Y5Zn2Bi (space group I4/mcm) / r²SCAN / electrons outside the atoms per formula unit 0.27
hexagonal Hf6Sb2Ti (space group P-62m) / r²SCAN / electrons outside the atoms per formula unit 0.03
SrMnC (space group P4/nmm) / r2SCAN+rVV10 / electrons outside the atoms per formula unit 0.10
orthorhombic AsC2Hf4 (space group Cmcm) / r²SCAN / electrons outside the atoms per formula unit 0.04